{"compound": "NaCl-type InTe", "method": "DFT (PBEsol)", "room-temperature resistivity [μΩ-cm]": 18.0}
{"compound": "ε-ZrH2", "space_group": "I4/mmm", "method": "DFT (PBEsol)", "room-temperature resistivity [μΩ-cm]": 12.7}
{"compound": "ZrN", "space_group": "#225", "system": "in the ZrC lattice", "method": "DFT (PBEsol)", "room-temperature resistivity [μΩ-cm]": 16.3, "experiment": "unstrained ZrN (rock-salt, Fm-3m): resistivity = 13.6 μΩ cm (bulk, approximate)"}
{"compound": "ZrNbCN", "space_group": "I41md", "method": "DFT (PBEsol)", "room-temperature resistivity [μΩ-cm]": 28.8}